Calculated properties

amorphous As2Se3, one HF molecule, at one cell's bottleneck, centred 1.81 Å from the nearest atom of the undisturbed glass, closest contact H to Se 2.14 Å by r2SCAN on r2SCAN+rVV10 geometries (remark: not checked against measurements; a learned potential made the glass; a lower path may be missing) → energy barrier for permeation from the gas phase to the highest saddle point on the most favourable path through the glass 0.38 eV, bottleneck energy of the easiest diffusion path through the glass, relative to the most stable site 0.74 eV
ordered Mg0.125Zn0.875Se [F-43m], Re_Zn center, ordered-alloy cell, site 4b, Se coordination number 4, mean interatomic distance to these Se atoms 2.47 Å by r2SCAN with HSE06 band edges (remark: spin-orbit coupling matters here, and is left out; less sure for a partly filled d or f shell; the host's gap may be too narrow) → trap level E_t − E_v (2+/+) 0.64 eV, trap depth E_c − E_t (2+/+) 1.86 eV, trap level E_t − E_v (+/0) 1.68 eV, trap depth E_c − E_t (+/0) 0.82 eV
hydroxylated anatase TiO2(001), with 4.7 terminal OH per nm², N atom (bonded to C and N, and to Ti of the surface) of intact adsorbed 1,2,4-triazole, coverage 0.78 per nm² by r2SCAN ΔSCF on r2SCAN+rVV10 geometries (remark: not checked against measurements; the real surface's full reconstruction is left out) → core-level N 1s binding-energy shift (relative to N bonded to C and N in gaseous triazole) -0.04 eV, initial-state part of the N 1s shift (relative to N bonded to C and N in gaseous triazole) 1.65 eV, final-state (screening) part of the N 1s shift (relative to N bonded to C and N in gaseous triazole) -1.69 eV
polar orthorhombic (Pca21) HfO2 with Eu on 6.25% of the cation sites and compensating vacancies on 1.56% of the O sites, stress-free, one quasi-random Hf30Eu2O63 cell, uniform polarization reversal with the polar and spacer layers swapping roles by GGA-PBEsol (remark: not checked against measurements) → ΔE between final and initial polarization states, E_final − E_initial, with dopants kept on their original sites 19.2 meV per formula unit, c-axis spontaneous polarization, half the polarization change on switching 48.8 μC/cm2
amorphous SiO2 with 4.1 OH per nm², band of the bend of OH bonded to Si (the highest in wavenumber of 3 such; one mode per cell) at the reacting site before the step O-H* + Hf(NEtMe)4 → O-Hf(NEtMe)3* + HNEtMe, 1.5 nm² cell by rev-vdW-DF2 (remark: such values missed their lab check in r2SCAN+rVV10; one small patch, and a learned potential made the glass) → harmonic frequency 1143 cm-1
gas-phase dissociation CrO2(OH)(OtBu) → CrO(OH)(OtBu) + O by r2SCAN-D4//ωB97X-D3(BJ) (remark: not checked against measurements; the double hybrid and the other functionals disagree) → D_0 5.23 eV
hydroxylated monoclinic HfO2(001), with 7.6 bridging OH per nm², band of the O-H stretch of hydrogen-bonded OH bonded to two Hf (the higher in wavenumber of 2 such; one mode per cell) at the reacting site before the step O-H* + O-HfCl3* → (O)2HfCl2* + HCl (earlier: HfCl4 binds at O-H and loses Cl as HCl; one surface proton had also moved), 1.1 nm² cell by r2SCAN+rVV10 (remark: such values missed their lab check in r2SCAN+rVV10) → harmonic frequency 3553 cm-1, harmonic wavenumber after deuteration (H → D) 2585 cm-1
c-boron nitride, Co_B center, charge +1, spin 1/2, about Cs symmetry, nucleus: Co with 4 N at 1.74 to 1.75 Å, part of the defect and with the most spin by HSE → spin-up minus spin-down electron count in the atom's Voronoi cell 0.850 electrons, integrated s spin density inside the atomic PAW sphere 0.003 electrons, local p-channel spin population (PAW-sphere projection) 0.071 electrons, d-projected spin magnetization within the atom's PAW sphere 0.760 electrons
Mo substituting for Sc at the Σ11 (113)[1-10] symmetric tilt grain boundary in L12 Al3Sc, substituting on the most compressed Sc site, one solute atom per 1.11 nm² by r²SCAN (remark: not checked against measurements) → segregation energy from substitutional solution in the Al3Sc bulk (negative when the solute is bound) -0.21 eV
Ga3AlP4 [P-43m], interstitial Zn, an ordered alloy by HSE (remark: the guest may have taken a host atom's site) → d_min(Zn–P), q = 0 2.25 Å
bare β-Si3N4(0001), surface Si atom (bonded to 4 N; 0.6 Å below the adsorbate-free surface's top heavy atom) beside reacted MoF6 (split into F3Mo (on N) and 3 × F (on Si)), coverage 0.67 per nm² by r2SCAN on r2SCAN+rVV10 geometries (remark: the surface is metastable, as it has a lower form; other products may be lower) → Si Bader charge (ground state) 2.94 e, QTAIM charge of Si in the presence of the core hole, including the hole's charge 2.59 e
ordered GeSe0.75S0.25 [P-1], Sb_Ge center, ordered alloy, Wyckoff position 2i with 1 S and 2 Se neighbors at an average distance of 2.53 Å by r2SCAN+rVV10 with HSE06 band edges (remark: this method missed its lab check) → trap level E_t − E_v (+/-) 1.10 eV, trap depth E_c − E_t (+/-) 0.35 eV
surface reaction BH3* → BH2* + H* over Ru(10-15) at a Me-amd coverage of 2.4 per nm², 1.69 nm² cell, Me-amd: N,N'-dimethylacetamidinate by harmonic transition-state theory on optB88-vdW//rev-vdW-DF2 (remark: the same calculation in rev-vdW-DF2 missed its lab check on clean surfaces' barriers; any barrier to entering the layer is left out) → log10(s_r) at 300 °C, with s_r the reactive sticking coefficient without blocking by the layer 0.0
elementary step TaBr5* → TaBr4* + Br* on the Si-terminated (10-12) surface of TaSi2 at a preadsorbed Si coverage of 11.8 nm⁻², slab area 1.53 × 10⁻¹⁴ cm² per cell by RPBE//rev-vdW-DF2 (remark: the top lies below the separated reactants or products) → activation energy (E_a) relative to the adsorbed reactant state -0.03 eV, transition-state level on the energy profile, with the gas-phase reactant as zero -0.07 eV
reaction Ni(CH2CHCH2)(Cp)* → Ni(CH2CCH2)(Cp)* + H* on Ni-terminated δ-Ni2Si(100) (axes b < a < c) precovered with 13.4 Si per nm², slab area 1.05 × 10⁻¹⁴ cm² per cell by rev-vdW-DF2 (remark: the surface itself rearranges) → d_TS(C-H), breaking bond 1.35 Å, imaginary frequency of the transition state (magnitude, rigid slab) 646 cm-1, net atomic Bader charges summed over the adsorbate in the transition state -0.79 e, ZPE difference between transition state and initial state -0.23 eV
3C-SiC [F-43m], Pt on Si's site, net spin 2 μB at charge 0 and 3 μB at charge -1 by DD-r2SCAN (remark: the spin is unsure; such values missed their lab check) → vertical PL energy, conduction band electron captured by the defect at q = 0 0.45 eV, E_abs for electron photoemission to the conduction band from q = -1 (vertical) 1.03 eV, vertical optical emission energy, defect to valence band, charge -1 before capture 1.57 eV, E_opt (vertical), hole photoionization to the valence band from charge 0 2.15 eV
clean NiSi(010) (Pnma setting, b the shortest axis), C atom (in C2H6N; bonded to 3 H and N; one of 2 alike) of reacted Sn(NMe2)4 (split into C6H18N3Sn (on Ni and Si) and C2H6N (on Si)), adsorbate coverage of 0.44 per nm² by PBEsol ΔSCF on r2SCAN+rVV10 geometries (remark: not checked against measurements; the thin slab distorts; the surface is metastable, as it has a lower form; other products may be lower) → vacuum-referenced C 1s binding-energy shift (using the adsorbate-free surface work function) relative to C bonded to 3 H and N in gaseous Sn(NMe2)4 -0.92 eV
ring-opening step cyclo[CCCH2CH2CH(O)CCHCH]* -> CHCHCCH(O)CH2CH2CC* on the Ir(100) surface by r2SCAN+rVV10//rev-vdW-DF2 (remark: not checked against measurements) → Δ_rE for separately adsorbed species -1.03 eV
non-crystalline In2O3, In atom (with a share of the trapped electrons; neighbours O at 2.15, 2.24, 2.24 and 2.34 Å; nearest metal In at 3.10 Å; 3.28 Å from the defect) at interstitial H (charge -1; as a hydroxyl; nearest metals In at 2.5 Å, In at 2.6 Å, In at 2.6 Å, In at 2.7 Å and In at 3.0 Å) by LAK ΔSCF on r2SCAN geometries (remark: not checked against measurements; a learned potential made the glass; it may ionize in a larger cell; metals trap two of the electrons, and in HSE06 such forms are almost never as stable as charge +1; includes a lasting rearrangement of the glass; without the cell's charged background, about 0.2 eV higher per unit of positive charge) → XPS chemical shift ΔE_b of the In 3d level relative to its mean in the defect-free film -0.60 eV
AlN (aluminum nitride), nearest-neighbor Li_Al–H_i pair, charge 0, spin 1/2, about Cs symmetry, nucleus: N with 3 Al at 1.89 to 1.93 Å and 1 Li at 2.10 Å, with the most spin by r2SCAN on HSE06 geometries → ¹⁴N NQCC 5.07 MHz, spin-up minus spin-down electron count in the atom's Voronoi cell 0.685 electrons
SiO2 on the polar faces of 4H-SiC, O atom (bonded to 2 Si at 1.61 to 1.63 Å with an angle of 137°; 4.7 Å from the defect's centre; 5.3 Å into the amorphous SiO2 from the interface at the C face (000-1) of 4H-SiC) at an O vacancy (charge 0; 2.5 Å into the amorphous SiO2 from the interface at the C face (000-1) of 4H-SiC) in a stack by r2SCAN ΔSCF on HSE06 geometries (remark: atoms' shifts narrowly missed their lab check; one small model of the interface) → E_B − ⟨E_B⟩ for O 1s (average taken inside the amorphous SiO2 without the defect) -0.09 eV
Ir on 1L 1T-SnS2 (one adsorbed atom) by r2SCAN+rVV10 (remark: this method missed its lab check on metal adatoms) → energy of adsorption from the free atom (negative for stable adsorption) -5.677 eV
clean Si0.25Ge0.75(001)-2×1, band of the Si-H stretch of SiH2 bonded to C and Si (2 modes per cell) at the reacting site after the step SiH3CH3(g) → SiH2CH3* + H* (at the two atoms of one dimer (bare Si and bare Si)), 2.5 nm² cell by GGA-PBEsol (remark: not checked against measurements; the product may have lower forms) → IR intensity per cell with the field normal to the surface 18 km/mol
F at the S site of monolayer SnS in its puckered, phosphorene-type phase (free-standing) by HSE (remark: such sites, shapes and spins missed their lab check) → overall spin moment when the charge is +1 0.0 μ_B, shortest F–Sn bond length, charge state +1 2.15 Å, Bader charge on F (q = +1) -0.83 e, overall spin moment when the charge is 0 1 μ_B, shortest F–Sn bond length, charge state 0 2.13 Å, Bader charge on F (q = 0) -0.84 e
baddeleyite (zirconium dioxide), nearest-neighbor C_O–Si_Zr pair, charge +1, spin 1/2, on the O site with 4 Zr at a mean 2.21 Å, about C1 symmetry, nucleus: O with 1 C at 1.43 Å and 3 Zr at 2.14 to 2.41 Å, 1.43 Å from the atom with the most spin by r2SCAN on HSE06 geometries (remark: this charge is never the stable one) → ¹⁷O quadrupole coupling constant -7.15 MHz, spin-up minus spin-down electron count in the atom's Voronoi cell 0.113 electrons
non-crystalline In–Ga–Zn oxide with [In]:[Ga]:[Zn] = 1:1:2, O atom (bonded to 3 In; 3.56 Å from the defect) at interstitial H (charge -1; as a hydroxyl; nearest metals Zn at 2.5 Å, Zn at 2.6 Å, Zn at 2.6 Å, Zn at 2.6 Å and In at 2.7 Å) by LAK on r2SCAN geometries (remark: such values missed their lab check; a learned potential made the glass; it may ionize in a larger cell; metals trap two of the electrons, and in HSE06 such forms are almost never as stable as charge +1; includes a lasting rearrangement of the glass) → C_Q (e²qQ/h) of ¹⁷O 4.37 MHz
amorphous In-Zn oxide (In:Zn = 1:1), Zn atom (neighbours O at 1.92, 1.96 and 1.97 Å; H at 1.73 Å; nearest metal Zn at 2.86 Å; 1.73 Å from the defect) at interstitial H (charge -1; as H on metal; nearest metals Zn at 1.7 Å, In at 1.9 Å, Zn at 2.9 Å, Zn at 3.3 Å and Zn at 3.4 Å) by LAK ΔSCF on r2SCAN geometries (remark: not checked against measurements; a learned potential made the glass; usually not the lowest form at this charge; includes a lasting rearrangement of the glass; without the cell's charged background, about 0.2 eV higher per unit of positive charge) → XPS chemical shift ΔE_b of the Zn 2p level relative to its mean in the defect-free film 0.16 eV
P-site-doped AlP (F-43m) with 3.8×10²⁰ Ge atoms per cm³ (1.56% of that sublattice), ordered neutral dopants, r2SCAN lattice parameters of the pristine host, site symmetry 3m, spin-orbit coupling neglected by LAK on r2SCAN geometries (remark: not checked against measurements; another form is close in energy, and other methods may prefer it; the valence band edge is ill-defined) → calculated E − E_VBM of the second-lowest minority-spin impurity band in the gap, band average 0.92 eV, calculated lower edge of the second-lowest minority-spin impurity band in the band gap relative to the VBM 0.82 eV, calculated E_max of the second-lowest minority-spin gap-state band above the VB edge 1.06 eV, filled fraction of the second-lowest in-gap impurity band (minority spin) 0.0 %, Ge weight of the second-lowest minority-spin in-gap impurity band 38 %, projected weight on the germanium dopant's neighbours of the second-lowest minority-spin impurity band in the band gap 20 %
gaseous AlMe(NHtBu), name: (tert-butylamido)(methyl)aluminium by G0W0@ωB97X-D3(BJ)//ωB97X-D3(BJ) (remark: not checked against measurements) → binding energy of occupied level 1 counted down from the HOMO, degenerate levels counted once 7.4 eV, binding energy of occupied level 2 counted down from the HOMO, degenerate levels counted once 8.9 eV, binding energy of occupied level 3 counted down from the HOMO, degenerate levels counted once 10.5 eV, binding energy of occupied level 4 counted down from the HOMO, degenerate levels counted once 10.9 eV, binding energy of occupied level 5 counted down from the HOMO, degenerate levels counted once 11.8 eV, binding energy of occupied level 6 counted down from the HOMO, degenerate levels counted once 12.1 eV
a-InGaO (In:Ga = 1:5), O atom (bonded to 1 In and 2 Ga; 3.00 Å from the defect) at interstitial H (charge -1; as a hydroxyl; nearest metals Ga at 2.4 Å, In at 2.6 Å, Ga at 2.6 Å, Ga at 2.9 Å and In at 3.2 Å) by r²SCAN (remark: not checked against measurements; a learned potential made the glass; metals trap two of the electrons, and in HSE06 such forms are almost never as stable as charge +1; includes a lasting rearrangement of the glass; without the cell's charged background, about 0.2 eV higher per unit of positive charge; with the core hole its sign may differ) → ΔE_B(O 1s, initial state) with respect to the pristine-film O average 0.26 eV, O 1s binding energy shift in the initial-state approximation, relative to the same atom without the defect -0.44 eV
IrAl3 [P63/mmc], freestanding 0.63-nm-diameter nanowire oriented along the [0001] direction, 16-atom Al12Ir4 repeat unit by PBEsol + non-self-consistent spin-orbit coupling on rescaled r2SCAN geometries (remark: partly reconstructed from the ideal cut) → Fermi-level DOS per atom 0.462 states/(eV atom)
system of one N atom and an unsupported 1H-WS2 monolayer with one vacant S site in its upper face, arriving from the lower side, at its landing site by HSE06-D3(BJ) on r2SCAN+rVV10 geometries → total spin magnetic moment 1 μ_B, calculated electronic bandgap at the Gamma point (periodic sheet, 80 atoms) 1.51 eV